Calculated properties

We ran TASK on oxygen interstitial near the heterointerface of an amorphous HfO<sub>2</sub> film on amorphous Al<sub>2</sub>O<sub>3</sub> (0.1 Å into the amorphous Al2O3 from interface 2, bonded to 1 Al + 2 Hf + 1 O at charge 0, bonded to 1 Al + 2 Hf at charge -2) (remark: one site in one model; not converged with the cell's size; the same calculation in HSE06 missed its lab check) and found that its effective correlation energy U_eff at charge state -1 is -0.36 eV.
We ran r2SCAN on r2SCAN+rVV10 geometries on the reaction Si-O + HBr → Si-Br + H-O of one molecule with one Si-O bond in SiCO glass without hydrogen (carbon content 9 at.%, represented by Si<sub>42</sub>C<sub>10</sub>O<sub>64</sub>) (lowest found in a search over such bonds) (remark: barely checked against measurements; the glass is a bond-switching model; probably about 0.2 eV too low, to judge by coupled cluster on molecules) and found that its transition-state energy relative to the gas-phase molecule and pristine glass is 0.26 eV.
When interstitial W in cubic BAs [F-43m] (neutral) is calculated with HSE06 hybrid DFT (remark: from a small supercell, whose images affect the defect strongly), the radial distance R of the 4 nearest B atoms from W is 2.14 angstrom, the force constant k of the W–B stretch (4 nearest B atoms) is 7.7 eV/Å², the radial distance R of the 6 nearest As atoms from W is 2.55 angstrom and the force constant k of the W–As stretch (6 nearest As atoms) is 9.8 eV/Å².
When a surface O atom (bonded to H and Al, and to Hf of the adsorbate; level with the adsorbate-free surface's top heavy atom) beside intact adsorbed Hf(OiPr)4 on Al<sub>2</sub>O<sub>3</sub> (amorphous, 7.2 surface OH per nm²) (coverage 0.45 per nm²) is calculated with PBEsol ΔSCF on r2SCAN+rVV10 geometries (remark: its lab check passed, but had no case like this; one small patch, and a learned potential made the glass; the surface is metastable, as it has a lower form), the O 1s core-level binding energy (CLBE, from the surface's pre-adsorption vacuum level, aligned to one measured peak) is 537.03 eV and the O 1s core-level shift with respect to the substrate line is 0.99 eV.
We ran PBEsol on HSE06 geometries on the La-Ta pair (La<sub>Zr</sub>–Ta<sub>Hf</sub>) in hafnium zirconium oxide HfZrO<sub>4</sub> [No. 7] (polar orthorhombic phase, Hf and Zr in alternate (001) planes, charge -1, spin 1/2, about C1 symmetry, nucleus: Zr with 7 O at 2.04 to 2.26 Å, 3.45 Å from the atom with the most spin) (remark: hardly checked against measurements for such a metal; the isotropic part is numerically unsure by about 3 MHz; the isotropic part lacks core polarization) and found that its isotropic ⁹¹Zr HFCC is -6.99 MHz.
When RhCl(CO)<sub>2</sub>(ads) → Rh(CO)<sub>2</sub>(ads) + Cl(ads) on Si-terminated RhSi(011), MnP structure with axes b < a < c, at an I precoverage of 7.6 nm⁻² (1.58 nm² cell) is calculated with harmonic transition-state theory on optB88-vdW//rev-vdW-DF2 (remark: the same calculation in rev-vdW-DF2 missed its lab check on clean surfaces' barriers; the saddle is mainly another motion than the bond's breaking; may be too fast, as any rise to the separated fragments isn't counted), the log10(k<sub>1</sub>/s⁻¹), forward step, T = 200 °C is -0.7, the log10(k<sub>1</sub>/s⁻¹), forward step, T = 300 °C is 1.5 and the log10(k<sub>1</sub>/s⁻¹), forward step, T = 400 °C is 3.0.
When Al on Zr's site next to a vacancy of O in monoclinic ZrO2 [P21/c] (charge 0, spin 1/2, on the O site with 3 Zr at a mean 2.09 Å, about C1 symmetry, nucleus: O with 1 Al at 1.92 Å and 2 Zr at 2.04 to 2.07 Å, 3.7 Å from the atom with the most spin) is calculated with HSE06 hybrid DFT, the Fermi contact hyperfine coupling a<sub>iso</sub> of ¹⁷O is -12.2 MHz, the anisotropic part b of the ¹⁷O hyperfine interaction (A∥ = a<sub>iso</sub> + 2b) is -2.17 MHz, the Voronoi atomic spin population ρ is 0.035 electrons, the integrated s spin density inside the atomic PAW sphere is 0.001 electrons and the p-projected spin magnetization within the atom's PAW sphere is 0.010 electrons.
When the reaction Si2H6* → 2 SiH3* on Mo(321) precovered with 6.3 Br per nm² (1.11 nm² cell) is calculated with optB88-vdW//rev-vdW-DF2 (remark: the same calculation in rev-vdW-DF2 missed its lab check on clean surfaces' barriers; the layer rearranges into a higher form than its reference, and a lower one may exist; the barrier may be far too high, as the path may not begin at the reactant's lowest pose; only an estimate, as no saddle converged), the reverse reaction barrier with respect to separately adsorbed products is 2.73 eV.
We ran r2SCAN meta-GGA on interstitial Zn (Zn<sub>i</sub>) diffusion in Ta [No. 229] (remark: not checked against measurements; activation energies built on it missed their lab check) and found that its 3D migration barrier is 0.25 eV.
When an O atom (bonded to 4 In; 2.39 Å from the defect) at an O vacancy with one H 3.2 Å away (charge -1; as H on metal; the missing O was bonded to 4 In; the metals nearest to the vacant site are In at 1.8 Å, In at 1.8 Å, In at 2.4 Å, In at 3.8 Å and In at 3.8 Å) in indium gallium oxide (amorphous, 3 In per 1 Ga) is calculated with r2SCAN meta-GGA (remark: not checked against measurements; a learned potential made the glass; metals trap two of the electrons, and in HSE06 such forms are almost never as stable as charge +1; without the cell's charged background, about 0.2 eV higher per unit of positive charge; with the core hole its sign may differ), the ΔE<sub>B</sub>(O 1s, initial state) with respect to the pristine-film O average is 0.11 eV and the initial-state O 1s core-level binding energy shift relative to the same atom in the defect-free structure is 0.23 eV.
We ran rev-vdW-DF2 on an ordered monolayer of the carboxylic acid C7H5F9O2 (R-COOH → RCOO* + H*, R = 1H,1H,2H,2H-perfluorohexyl, H* on a surface anion) on bare rutile TiO<sub>2</sub>(110) (2.09 molecules per nm², 2 per cell) (remark: this kind of calculation missed its lab check; sensitive to the slab's thickness; such changes were mostly too negative) and found that its vacuum level shift ΔE<sub>vac</sub> on coating, excluding band bending is -0.86 eV.
We ran HSE06 ΔSCF on r2SCAN geometries on a Zn atom (neighbours O at 1.97, 2.01, 2.06, 2.10 and 2.16 Å; nearest metal Ga at 3.01 Å) in amorphous indium gallium zinc oxide with an atomic ratio of In:Ga:Zn = 3:2:1 (defect-free, quenched sample 6) (remark: not checked against measurements; a learned potential made the glass) and found that its zinc 2p core-level binding energy minus its mean value in the film without defects is -0.11 eV.
We ran r2SCAN meta-GGA on an O atom (bonded to 3 In and 1 Zn; 3.06 Å from the defect) at an O vacancy (charge +2; the missing O was bonded to 1 In and 3 Zn; nearest metals Zn at 1.8 Å, In at 2.5 Å, Zn at 2.5 Å, Zn at 2.6 Å and In at 3.3 Å) in indium zinc oxide (amorphous, 1 In per 2 Zn) (remark: such values missed their lab check; a learned potential made the glass; includes a lasting rearrangement of the glass) and found that its C_Q (e²qQ/h) of ¹⁷O is -2.41 MHz and its asymmetry parameter of the nuclear quadrupole interaction is 0.75.
When the reaction HF(g) → F(surface) + 1/2 H2(g) on initially bare GaN(10-10), after adsorbing 6.1 F per nm² (0.99 nm² cell) is calculated with RPBE//r2SCAN+rVV10 (remark: not checked against measurements; a rebuilt layer, which a real surface needn't reach), the integral reaction energy at this coverage, averaged from zero coverage is -0.36 eV.
We ran HSE06 (partly with r2SCAN force constants) + T-matrix and Boltzmann transport on Cr on Ga's site in zinc-blende GaP [F-43m] (charge -1, 4 unpaired electrons, no free-carrier scattering, 1e20 defects/cm³) (remark: the same calculation in r2SCAN missed its lab check on dopants that give free carriers; the defect's scattering is probably a little low; leaves out scattering by the defect's spin or reorientation; rough, as its electronic state depends on the k-points) and found that its κ<sub>L</sub> (300 K, boundary MFP 20 nm) is 6.41 W/m-K, its κ<sub>L</sub> (300 K, boundary MFP 100 nm) is 12.7 W/m-K and its κ<sub>L</sub> (300 K, boundary MFP 1000 nm) is 19.4 W/m-K.
When thermal ALD of Ru on Ru(10-15) from Ru(chd)(CO)3, then O2, then H2 (doses: 10 Pa for 2 s then 100 Pa for 10 s then 100 Pa for 10 s, with 5 s purges, chd: 1,3-cyclohexadiene) is calculated with a mean-field microkinetic model on optB88-vdW//rev-vdW-DF2 (worse than guessing on published processes) (remark: this model missed its lab check; every site acts as a step edge in the model; the precursor already loosens a ligand as it lands; the model has no sink for the precursor's carbon, so any that stays limits growth; no sign that the precursor is stable; saturation is unsure, as dense layers rebuild the surface; the window has gaps), the maximum deposition temperature within the ALD window, scanned from 50 to 400 °C is 175 °C.
We ran ωB97M-V//ωB97X-D3(BJ) on the gas-phase abstraction Ru(C6H6)(chd) + Br → Ru(cyclo[CH2CHCHCHCHCH])(C6H6) + HBr (chd: 1,3-cyclohexadiene) (remark: this method missed its lab check on transition metals' reaction enthalpies) and found that its Δ<sub>r</sub>H(298 K) is -5.2 kJ/mol, its Δ<sub>r</sub>G(100 °C, 1 bar) is -16.5 kJ/mol, its Δ<sub>r</sub>G(200 °C, 1 bar) is -19.7 kJ/mol, its Δ<sub>r</sub>G(300 °C, 1 bar) is -23.0 kJ/mol and its Δ<sub>r</sub>G(400 °C, 1 bar) is -26.4 kJ/mol.
We ran HSE06 hybrid DFT on the Mg-S pair (Mg<sub>Si</sub>–S<sub>O</sub>) in quartz (SiO<sub>2</sub>) [No. 154] (charge -1, spin 1/2, about C1 symmetry, nucleus: O with 2 Si at 1.61 Å, 3.04 Å from the atom with the most spin) and found that its p-projected spin magnetization within the atom's PAW sphere is 0.018 electrons.
We ran PBEsol on r2SCAN geometries on dissolved Y in MoN [Pnma] (rich limits set by the pure elements or spontaneous vacancies, ignoring other compounds) (remark: the same calculation in r2SCAN missed its lab check; the perfect host can distort, which makes this less sure; this route is in doubt) and found that its equilibrium activation energy for diffusion by the Mo vacancy mechanism, relative to its most stable site (Mo-rich limit) is 3.82 eV and its Q (V_Mo mechanism, equilibrium, N-rich, from the most stable site) is 2.75 eV.
When an O atom (neighbours Ga at 1.87 Å (which has 4 O), Zn at 1.92 Å (4 O), Zn at 1.97 Å (4 O), Zn at 2.06 Å (4 O)) in amorphous In-Ga-Zn oxide (In:Ga:Zn = 1:2:1) (defect-free, quenched sample 7, 1 eV broadening, energy scale calibrated to ZnO's measured peak) is calculated with LAK with a full core hole on r2SCAN geometries (remark: such values missed their lab check; a learned potential made the glass), the O K-edge XANES onset energy at σ = 0.25 Mb is 532.96 eV, the O K-edge XAS centroid (528–548 eV) is 538.44 eV and the position of the only O K-edge absorption peak is 536.2 eV.
When an O atom (bonded to 4 In; 3.44 Å from the defect) at interstitial H (charge -1; as a hydroxyl; nearest metals In at 2.6 Å, In at 2.7 Å, In at 2.8 Å, In at 2.8 Å and In at 2.9 Å) in glassy In<sub>2</sub>O<sub>3</sub> is calculated with LAK on r2SCAN geometries (remark: such values missed their lab check; a learned potential made the glass; metals trap two of the electrons, and in HSE06 such forms are almost never as stable as charge +1; includes a lasting rearrangement of the glass), the C_Q (e²qQ/h) of ¹⁷O is -3.28 MHz.
When the first intermediate in the aqueous cleavage of the Si-H bond of SiF3-H by F⁻ with NH4⁺ (3 further explicit waters, etchant at 1 mol/L, its parts already together, associative path; at this point: adduct) is calculated with B3LYP-D4/C-PCM, the distance between the central Si and the leaving H is 1.469 angstrom.
We ran HSE06 hybrid DFT on the Hf–vacancy pair moving on the Y sublattice in cubic Y<sub>2</sub>O<sub>3</sub> (path: the lowest for long-range travel, charge -2) (remark: not checked against measurements) and found that its migration energy ΔE<sub>m</sub> is 3.53 eV.
When a freestanding nanowire (growth direction [110], diameter 0.64 nm) of ScAl intermetallic [No. 221] (8 atoms per repeat, as Al4Sc4) is calculated with r2SCAN meta-GGA (remark: magnetic here, unlike the bulk, perhaps spuriously), the average bond length change upon relaxation from the ideal cut is -1.7 % and the largest center-to-center distance between atoms across the nanowire is 5.0 angstrom.
When the reaction Al(TMEDA)* + 3 F* → Al vacancy + AlF3(TMEDA)(g) (TMEDA = tetramethylethylenediamine) at a top Al atom (originally bonded to 5 F) on amorphous-state AlF<sub>3</sub> (1.39 nm² cell) is calculated with HSE06-D3(BJ)//r2SCAN+rVV10 (remark: not checked against measurements; a state may be metastable; one site of one small amorphous model), the energy cost of releasing the etch product from the surface into the gas phase is 3.78 eV.
When an O-site vacancy at the (010)-plane 180° domain wall in Pca2₁ orthorhombic HfO<sub>2</sub> (with the tetragonal pattern reversed and the polar layers in register, which is locally Pbca, at +1% biaxial strain across the polar axis, charge +2, defect at (0.25, 0.75, 0.25) of the non-polar parent's cell, 3-fold O site, one defect per 53 Å² of wall) is calculated with LDA on r2SCAN+rVV10 geometries (remark: not checked against measurements; uncorrected for its images' field, which can attract the wall), the binding energy of the defect to the domain wall, positive for attraction is -0.002 eV and the magnitude of the energy change of the defect from one domain to the other is 0.000 eV.
We ran r2SCAN meta-GGA on diffusion of the pair of substitutional W and a vacancy on Al sites along the Σ5 (310)[001] symmetric tilt grain boundary in CsCl-type RhAl (remark: not checked against measurements) and found that its [1-30] migration barrier is 4.54 eV.
When interstitial Si near the interface of HfO2/SiO2 on Si(001) (2.2 Å into the amorphous SiO2 from interface 2, the first interface of SiO2 with HfO2, bonded to 4 O at charge +2, bonded to 2 O at charge 0) is calculated with TASK (remark: one site in one model; one charge is only metastable; includes a wider rearrangement of the stack; the defect moves or rebonds away from this site; not converged with the cell's size; its depth differs with its charge; the same calculation in HSE06 missed its lab check), the (+2/+1) charge transition level above the Si VBM is 1.27 eV.
When an ordered monolayer of the alcohol C10H5F17O (R-OH → RO* + ½ H2, R = 1H,1H,2H,2H-perfluorodecyl) on (110) face of bare tungsten is calculated with r2SCAN+rVV10 on rev-vdW-DF2 geometries (remark: this kind of calculation missed its lab check), the most favourable monolayer density in terms of energy per molecule (of 2.36, 2.83 and 3.54) is 2.83 molecules/nm².
When the reaction O-ZnCl* + H2O → O-Zn(OH)* + HCl (co-reactant's ligand exchange; following O-H* + ZnCl2 → O-ZnCl* + HCl; the grafted Zn is bonded to one O and one OH of the surface) on hydroxylated rutile SnO<sub>2</sub>(110) with 4.7 on-top OH and 4.7 bridging OH per square nanometre (1.29 nm² cell) is calculated with ωB97M-V//r2SCAN+rVV10 (remark: not checked against measurements; sensitive to the slab's thickness), the adsorption energy prior to reaction, negative for binding is -1.11 eV and the overall reaction energy at the best site found, separated reactants to separated products is 1.11 eV.
We ran ωB97M-V/SMD//B3LYP-D4 on the aqueous cleavage of the Al-O bond of Al(OH)2(H2O)-OAl(OH)2(H2O) (a cluster model of Al2O3) by oxalic acid (3 further explicit waters, etchant at 1 mol/L, a path on which the metal first binds the new group) (remark: this method missed its lab check; includes the metal's uptake of water; the metal may hold too few waters; forms with a further bridge, which can be much lower, were left out) and found that its ΔG of the product complex vs. separated reactants (25 °C) is -93.9 kJ/mol.
When the gas-phase ion-pair formation e⁻ + LaH(NEtMe)2 → La(NEtMe)2⁺ (rearranged) + H⁻ + e⁻ is calculated with ωB97M-V//ωB97X-D3(BJ) (remark: not checked against measurements), the 0 K thermochemical limit for the reaction is 6.64 eV.